Computed values

YTcN3 (space group R3c) by r2SCAN => magnetic moment 0.00 μB per atom
LiAuTe2O8 (space group C2/m), no spin by r2SCAN => ρ_calc 6.00 g/cm3, energy of cohesion 3.58 eV per atom
Bi2Cd6O9 (space group P2) by r2SCAN => ρ_calc 8.07 g/cm3, energy above the convex hull of competing phases 75 meV atom⁻¹, energy of cohesion 3.34 eV per atom
EuBiO4 (space group Fddd) by r2SCAN+rVV10 => volume 13.1 Å3/atom
BaB2Se4 (space group Cc) by PBE => volume 25.6 Å3/atom
LiMgMn2Te4 (space group I-42m) by PBE => max. atomic moment 3.97 μ_B, saturation magnetization 0.00 T, magnitude of the spin polarisation of the Fermi-level density of states 0.0 %, energy by which FM order is favored over the best competing order -5.3 meV per magnetic atom
CsTaCl6 (space group C2/c) by G0W0 with the Bethe-Salpeter equation (from r2SCAN) => calculated G0W0+BSE optical gap 3.41 eV, energy of the lowest-lying direct excitonic state at the G₀W₀+BSE level 3.41 eV, calculated exciton binding energy E_b accounted for in the optical band gap 1.99 eV
Mn(SO4)F (space group C2/c) by r2SCAN => volume 12.3 Å3/atom
Li5Te2Cl (space group P3m1) by HSEsol => ρ_calc 3.04 g/cm3
Tl3BrF2 (space group Cmcm) by HSEsol => calculated E_g 3.88 eV
TlVCl3 (space group P63/mmc) by r2SCAN+U => ρ_calc 4.74 g/cm3, energy above the convex hull of competing phases -14 meV atom⁻¹
VO2(M1) (space group P21/c) by r2SCAN => relative increase in magnetic moments upon 1% volume expansion 0.64 %